Simulation summary

r²SCAN run on iron aluminum nitride Fe3Al4N5 (C222, orthorhombic) finished: crystal density = 4.43 g/cm³, energy relative to competing phases = 174 meV per atom, cohesive energy = 5.30 eV per atom, DOS(E_F) = 0.20 per eV per atom
HSE06 run on Al4LiSb4Br (Pmn21, orthorhombic) finished: computed bandgap energy = 1.79 eV
r²SCAN run on Pt3AsTe2 (Cmcm), (100) surface finished: E_vac − E_F = 4.63 eV
r2SCAN+rVV10 run on ordered Ba0.75Sr0.25O2 (Cmmm, orthorhombic) finished: net magnetic moment μ = 0.00 μ_B/atom
r²SCAN run on MgZrNi4 (F-43m), (210) surface, no spin finished: E_surf = 2.24 J m⁻²
r²SCAN run on Mn4Ni7Ge6 (Im-3m) finished: mean atomic volume = 13.2 Å3/atom
HSE06 run on Al3H6B2C3P5O20 (P21, monoclinic) finished: formation energy = -2.06 eV per atom
HSE06 run on emplectite CuBiS2 finished: computed bandgap energy = 1.24 eV; vs expt.: band gap = 1.65 eV (approximate value)